tetragonal Au$_2$CuTa in P4/mmm, tetragonal, neutral Ta-on-Cu antisite defect, 32 atoms per supercell, pure elements as reference / DFT-r2SCAN / defect formation enthalpy ΔH$_f$: 1.22 eV
α-Cr$_2$Ti, Be incorporated on the Cr sublattice, 1 out of 16 / DFT-r2SCAN / substitutional energy: 0.44 eV
orthorhombic La$_2$Mg in Cmcm, orthorhombic / DFT-PBEsol / E$_f$: -0.04 eV per atom
α-N$_2$SZr$_2$ / TPSS (remark: doubtful: it includes the strain energy of another functional's geometry) / E$_f$: -1.78 eV per atom
tetragonal Fe$_5$PdPt$_4$ in P4/mmm, tetragonal / DFT-HSE06 / calculated band gap E$_g$: 0.00 eV
(11$\bar{2}$0)-oriented rhombohedral AlO$_6$ScY$_2$ surface in R$\bar{3}$, rhombohedral, 5.5 Å slab / HSE03 / calculated band gap E$_g$: 4.77 eV
Fe3Ga2 in R-3m, (10-11) surface, 6.7 Å film / PBEsol+SOC / net spin moment: 1.38 μB/atom
Cr3PtN in Pm-3m / vdW-DF3-opt1 (remark: not the ground state; doubtful) / density of states N(E) averaged over approximately E$_F$ ± 0.4 eV: 1.256 states/eV per atom
(110)-oriented cubic MoPdTi$_2$ surface in Fm$\bar{3}$m, cubic, 4.4 Å slab / DFT-PBEsol / surface energy per unit area: 2.26 J/m²
Zr4PtCu in I422, (100) surface, 13.3 Å film / DFT-r2SCAN / workfunction: 3.23 eV
rhombohedral InPd$_4$Sc$_2$Y in R$\bar{3}$m, rhombohedral, La incorporated on the Y sublattice, 1 out of 4 / DFT-PBEsol / a-axis lattice constant: 4.689 angstrom / unit cell dimension c: 23.07 angstrom / doped-site bond distance d$_{avg}$, averaged over the 8 nearest neighbours: 2.939 angstrom / relative change in volume per atom: 1.134 %
(001)-oriented orthorhombic Rh$_3$Sb$_4$Sr$_2$ surface in Fmmm, orthorhombic, 19.9 Å slab / MACE-MPA-0 (machine-learned potential) / surface energy per unit area: 0.18 J/m²
hexagonal RuV$_3$Zr$_2$ in P6$_3$/mmc, hexagonal, Hf incorporated on the Zr sublattice, 1 out of 12 / DFT-r2SCAN / density of states N(E) averaged over approximately E$_F$ ± 0.4 eV: 0.954 states/eV per atom
(110)-oriented cubic InSnZn surface in F$\bar{4}$3m, cubic, 18.6 Å slab / HISS / density of states N(E) averaged over approximately E$_F$ ± 0.2 eV: 0.394 states/eV per atom
trigonal chromium selenide bromide (CrSeBr) in P3m1, trigonal, isolated sheet, 2-layer stack / DFT-HSE06 (remark: doubtful) / electron affinity: 3.94 eV
(010)-oriented monoclinic BiLa$_6$Se$_5$ surface in C2/m, monoclinic, 19.5 Å slab / DFT-HSE06 / workfunction: 2.21 eV